- Ir2Ni4Al2C [P4/mmm], cell parameters taken from Ir2Ni4In2C: GGA-PBEsol D(E) averaged from about 0.2 eV below to about 0.2 eV above EF 0.359 states/eV per atom
- CuFeBr2I2 [P1]: r2SCAN+rVV10 (remark: doubtful) directionally averaged hole effective mass (harmonic mean) 1.583 m₀
- HfRe2S3Se2Te [Cm]: rev-vdW-DF2 directionally averaged hole effective mass (harmonic mean) 1.569 m₀
- Cu5WSi4 [P4/mmm]: GGA-PBEsol V/N 12.8 Å^3/atom
- Mg2Ni3Si Laves phase, under uniaxial strain of -3% in the [0001] direction: MS2 D(E) averaged from about 0.2 eV below to about 0.2 eV above EF 0.353 states/eV per atom
- Heusler MnCo2Si [Fm-3m]: GGA-PBEsol D(E) averaged from about 0.2 eV below to about 0.2 eV above EF 0.302 states/eV per atom, average Fermi velocity 5.132 10⁵ m/s, spin polarization P close to the Fermi level 97.58 %, largest atomic spin magnetic moment 2.932 Bohr magnetons; vs experimental value: ordered moment = 3.57 μB (Heusler, for Mn)
- C20H17N3O3 [P1]: PBEsol+D3(BJ) calculated minimum direct band gap 2.532 eV
- Ti3Nb2C4 [C2/m]: PET-OMat-S (machine-learned potential) Voigt–Reuss–Hill shear modulus 129.9 GPa, Young's modulus E in the Hill approximation 322.0 GPa, VRH Poisson's ratio 0.239, longitudinal wave velocity of the polycrystalline aggregate 7.996 km s⁻¹, isotropic aggregate VS 4.680 km s⁻¹, Debye temperature ΘD from the average sound velocity 679.7 K
- Mg5Ag3 [Cmmm]: PET-MAD-S 1.6 (machine-learned potential) K0 57 GPa
- LaLuO3 [P3m1], under uniaxial strain of -0.75% in the [11-20] direction: AM05 directionally averaged hole effective mass (harmonic mean) 1.105 m₀
- Rb3NbO4 [I-42m], (100) plane strained biaxially by +1.5%: SCAN directionally averaged hole effective mass (harmonic mean) 4.128 m₀
- BeAg2PbTe4 [Ama2]: r²SCAN calculated band gap 0.00 eV
- GaAl3As2P2 [Pm]: GGA-PBEsol V/N 21.6 Å^3/atom
- Cd2Pb3S3Se2 [R-3m], on the lattice of Mg2Pb3S3Se2: r²SCAN median ħω of optical transitions 3.619 eV
- ordered LuTe0.5S0.5 [R-3m]: PET-OMat-S (machine-learned potential) K0 79 GPa
- K2CrCl2Br2 [I4/mmm]: PET-OMat-S (machine-learned potential) elastic stiffness constant C44 6.21 GPa, VRH Poisson's ratio 0.300, longitudinal wave velocity of the polycrystalline aggregate 3.316 km s⁻¹, isotropic aggregate VS 1.773 km s⁻¹, Debye temperature ΘD from the average sound velocity 190.5 K
- TiRuSi [P-62m]: PET-MAD-S 1.6 (machine-learned potential) heat of formation -0.92 eV atom⁻¹
- TiCo6Al5 [Cmmm]: r2SCAN+rVV10 calculated band gap 0.00 eV
- ScFeCr2O6 [R3]: GGA-PBEsol (remark: not the ground state) D(E) averaged from about 0.2 eV below to about 0.2 eV above EF 0.860 states/eV per atom, spin polarization P close to the Fermi level 11.08 %, largest atomic spin magnetic moment 3.850 Bohr magnetons
- ScBiO4 [Cmmm], (010) plane strained biaxially by +1%: HSE first-shell O bond distance (max.) 2.134 Å, ε⊥ (normal to the (010) plane) -0.417 %
- TiCo5Al4 [P4/mmm]: GGA-PBEsol heat of formation -0.58 eV atom⁻¹
- SnGeSi6 [I-4]: HSE average electron effective mass 0.26 m₀
- Zr2WReS8 [Pmm2]: rev-vdW-DF2 heat of formation -1.11 eV atom⁻¹
- ZrNbCAs [P-3m1], P-3m1-ordered, unlike-pair fraction 10%: PBEsol+DMFT calculated band gap 0.00 eV
- AgZn5 [P4/mmm]: SOGGA K0 101 GPa
- VMo2TaS8 [P3m1]: r2SCAN+rVV10 a-axis lattice constant 3.218 Å, unit-cell edge length c 24.59 Å, ρ 5.121 g cm⁻³, average nearest-neighbor distance ⟨dNN⟩ 2.411 Å
- L12 VPd3, under uniaxial strain of +4.5% in the [001] direction: WC D(E) averaged from about 0.2 eV below to about 0.2 eV above EF 1.222 states/eV per atom, average Fermi velocity 2.095 10⁵ m/s, spin polarization P close to the Fermi level 85.59 %, largest atomic spin magnetic moment 1.347 Bohr magnetons
- Sc3Co2Zn [P4/mmm]: r²SCAN (remark: not the ground state; doubtful) K0 108 GPa
- SnReS4 [P2/m]: r2SCAN+rVV10 D(E) averaged from about 0.2 eV below to about 0.2 eV above EF 0.621 states/eV per atom
- CaSn2S3 [P-3m1]: B3LYP calculated band gap 1.58 eV
- IrCo2AgAl4 [C2/m], R-3m atomic arrangement: MACE-MPA-0 (machine-learned potential) V/N 13.3 Å^3/atom
- TiNb [Pmmn]: GGA-PBEsol V/N 17.0 Å^3/atom